crystal & symmetry & system & lab value & functional & remark & result \\
\hline
tetrataenite (FeNi) & - & (110) face, thickness t = 5.2 Å & - & GGA-PBEsol & - & electronic density of states near the Fermi level (within about 0.2 eV) 1.028 states/eV per atom; maximum local spin moment 2.928 Bohr magnetons \\
Hf6FeSb2 & P-62m & - & - & MACE-MPA-0 (machine-learned potential) & - & average volume per atom 20.5 Å3/atom \\
In4GaAs5 & R3m & (11-20) surface, 6.4 Å film & - & MACE-MPA-0+D3(BJ) (machine-learned potential) & - & specific surface energy 0.68 J/m^2 \\
AlInCdS4 & - & neutral vacant sulfur site (next to 3 Cd and 1 In) in a sheet, 28-atom simulation cell & - & r2SCAN+D4 & doubtful & EA 3.68 eV \\
Al3Zn2 & #71 & (010) face, thickness t = 7.1 Å & - & PET-MAD-S 1.6 (machine-learned potential) & - & specific surface energy 1.03 J/m^2 \\
ordered GaSb0.5P0.5 & #115 & - & - & DFT-LDA & doubtful: it includes the strain energy of another functional's geometry & enthalpy of mixing ΔH_mix from the F-43m end members GaP and GaSb 63.71 meV atom⁻¹ \\
In2GaAl2P5 & Cm & (010) surface, 4.0 Å film & - & HSE06@PBE & - & ionization potential (IP) 6.13 eV \\
MgSnSSe & R3m & (11-20) surface, 3.9 Å film & - & HSEsol & - & EA 2.72 eV \\
scotlandite (PbSO3) & - & gallium at the lead position, 1/6 substitution & - & GGA-PBEsol & doubtful & maximum local spin moment 0.422 Bohr magnetons \\
ordered SnS1.5Se0.5 & #8 & ultrathin sheet, N = 3 layers & - & r2SCAN+rVV10 & - & mh* (harmonic average over directions) 0.469 mₑ \\
HfZr3O8 & Amm2 & neutral O vacancy (site 3 of 6), 24-atom cell & - & r²SCAN & - & max. displacement of host atoms 0.079 Å \\
MgZnSnGeN4 & P1 & - & - & GGA-PBE & - & mh* (harmonic average over directions) 0.438 mₑ; enthalpy of mixing ΔH_mix from the Pc end members Zn2SnGeN4 and Mg2SnGeN4 -1.373 meV atom⁻¹ \\
KAgIn2Se2 & P-3m1 & - & - & GGA-PBE & - & C33 54.85 GPa; C44 20.39 GPa \\
MoSeTe & #164 & ultrathin sheet, 1 ML & - & PBE+D3(BJ) & doubtful & ionization potential (IP) 5.46 eV \\
ZnSiN2 & #156 & (11-20) face, thickness t = 4.6 Å & - & HSE06@PBE & - & calculated band-gap energy 2.46 eV \\
GaAlN2 & P3m1 & (11-20) surface, 4.8 Å film & - & DFT-LDA & - & ionization potential (IP) 5.77 eV \\
AlNi2Mn & #225 & (110) face, thickness t = 6.1 Å & - & GGA-PBEsol & - & specific surface energy 2.03 J/m^2 \\
cubic Na2S & - & (111) face, thickness t = 11.3 Å & - & r²SCAN & - & specific surface energy 0.30 J/m^2 \\
PtZrSi & #216 & (110) face, thickness t = 4.3 Å & - & GGA-PBEsol & - & electron work function 3.55 eV \\
B20 NiSi & #198 & neutral interstitial carbon atom, Si-rich environment, 32 atoms per supercell & - & PET-MAD-S 1.6 (machine-learned potential) & - & defect formation energy 2.94 eV \\
FeB-type LaSi & #62 & - & - & vdW-DF-cx & - & electronic density of states near the Fermi level (within about 0.2 eV) 0.891 states/eV per atom \\
Al2In3P2As3 & #8 & neutral vacant aluminum site (site 2 of 2), 30-atom simulation cell & - & DFT-LDA & doubtful: the moment doesn't fit the electron count, so bands are partly filled on this k-mesh & calculated largest gap near EF 0.226 eV; calculated energy separation between the highest filled and lowest empty states 0.000 eV \\
ordered Zr0.5Ti0.5N & #10 & hafnium at the zirconium position (site 3 of 3), doped with 25% hafnium & - & GGA-PBEsol & - & electronic density of states near the Fermi level (within about 0.4 eV) 0.374 states/eV per atom \\
Pt3Co2Rh & #123 & (101) face, thickness t = 5.3 Å & - & GGA-PBE & - & electron work function 5.27 eV \\
Ni2SrAs2 & #139 & neutral nickel-on-arsenic antisite, biaxially strained by +3% in the (001) plane (ordered-cell indices), supercell of 25 atoms, chemical potentials of the pure elements & - & r²SCAN & doubtful: it includes the strain energy of another functional's geometry & defect formation energy 2.00 eV \\
Ta2NbGe6 & C222 & - & - & SevenNet-0 (machine-learned potential) & - & ΔHf -0.29 eV per atom \\
SnMgGe4O6 & #25 & - & - & r2SCAN+rVV10 & - & mh* (harmonic average over directions) 0.805 mₑ \\
Zn2K9Cs3Se8 & #8 & - & - & GGA-PBE & - & enthalpy of mixing ΔH_mix from the P63mc end members K6ZnSe4 and Cs6ZnSe4 15.09 meV atom⁻¹ \\
alpha-AlF3 & - & (10-10) face, thickness t = 7.1 Å & - & GGA-PBE & - & EA 3.71 eV \\
Co & #225 & - & saturation moment per atom 1.7 μB (fcc, approximate value) & GGA-PBEsol & - & magnetic moment per atom 1.58 μB per atom \\
Ge3N4 & P31c & C substituting for N (site 4 of 4), 1 in 16 & - & GGA-PBEsol & - & substitution energy 3.06 eV \\
HgBe3S2Se2 & #160 & (11-20) face, thickness t = 3.6 Å & - & PET-OMAD-S (machine-learned potential) & - & specific surface energy 0.23 J/m^2 \\